Calculated properties

barium magnesium oxide (BaMgO2) (P3_121, trigonal) by r2SCAN -> elongation of the Wulff polyhedron 1, flatness of the equilibrium crystal habit 1, area fraction of the dominant facet family in the Wulff shape 31 %, area-weighted mean surface energy from the Wulff construction 1.07 J m-2, energy of formation of a 5 nm nanocrystal -2.671 eV per atom, Wadell sphericity of the Wulff polyhedron 0.97
YMoO3 (Pnma) by r²SCAN+rVV10 -> elongation of the Wulff polyhedron 1.02, flatness of the equilibrium crystal habit 1.02, area fraction of the dominant facet family in the Wulff shape 41 %, area-weighted mean surface energy from the Wulff construction 1.88 J m-2, energy of formation of a 5 nm nanocrystal -2.687 eV per atom, Wadell sphericity of the Wulff polyhedron 0.95